DFT results

Al8Fe3 (space group C2/c) | r2SCAN meta-GGA | magnetic moment: 0.00 μB/atom
W18O55 (space group P-1) | r2SCAN meta-GGA | electron mass in the lightest direction: 0.35 mₑ | electron mass in the heaviest direction: 29.93 mₑ | electrons' distance to the next band at their edge: 0.10 eV | electrons' least distance to the next band, among the states near their edge: 0.03 eV | distance from the electrons' edge to the other spin's: 0.00 eV | hole mass in the lightest direction: 3.18 mₑ
Nb2SnInS4 (space group P-3m1), spin polarization neglected | r2SCAN+rVV10 | theoretical band gap: 0.00 eV
ordered VSe0.75S0.25 (space group P-6m2) | r2SCAN meta-GGA | magnetic moment: 0.00 μB/atom
Nb2FeAl3 (space group R-3m) | r2SCAN meta-GGA | spin polarisation of the current, negative for the minority spin: -1 % | lowest plasma frequency of any direction: 3.43 eV | highest plasma frequency of any direction: 3.52 eV | resistivity times mean free path: 17.1 10⁻¹⁶ Ω m² | resistivity times mean free path, along the best axis: 16.9 10⁻¹⁶ Ω m² | resistivity times mean free path, along the worst axis: 17.5 10⁻¹⁶ Ω m²
Mn2PbO5 (space group P-1) | r2SCAN+U+rVV10 | formation energy: -1.76 eV/atom
Ga37Zn17Nb9Ti9 (space group Immm) | r2SCAN meta-GGA | volume: 15.1 Å³/atom
ordered Bi2Te0.5Se2.5 (space group P-3m1) | r2SCAN+rVV10 | formation energy: -0.39 eV/atom
CuAc2O4 (space group I4/mmm) | r2SCAN meta-GGA | mean surface energy of the equilibrium shape: 0.79 J/m² | flatness of the equilibrium shape: 1.26 | elongation of the equilibrium shape: 1 | sphericity of the equilibrium shape: 0.88 | formation energy of a 5 nm particle: -2.688 eV per atom
Ti5Zn2N4 (space group P-3m1) | r2SCAN meta-GGA | volume: 11.2 Å³/atom
Pr2C24Br5 (space group C2/m) | r2SCAN+rVV10 | formation energy: -0.41 eV/atom
Gd2MgHfO6 (space group Ibca), (111) surface | r2SCAN meta-GGA | semilocal electron affinity: 1.98 eV | semilocal ionisation energy: 5.92 eV
Pt3MgNa2 (space group P6_3/mmc) | r2SCAN meta-GGA | volume: 18.0 Å³/atom
ZrCs6TeF8 (space group Fm-3m) | r2SCAN+rVV10 | volume: 26.3 Å³/atom
GaCo4Fe7 (space group P-1), (122) face | r2SCAN meta-GGA | surface energy: 2.43 J/m2
PaAlCl8 (space group I-4) | r2SCAN meta-GGA | magnetic moment: 0.00 μB/atom